Calculated properties

Calculations on rhombohedral LaFeO3 (-3% uniaxial deformation along [0001], cell otherwise fixed) with r2SCAN+rVV10 yield a calculated bandgap of 0.0 eV. With HISS, we obtain for Sr3PbO4 [Amm2] (+1.5% biaxial strain in the (100) plane) a calculated minimum direct band gap of 3.133 eV.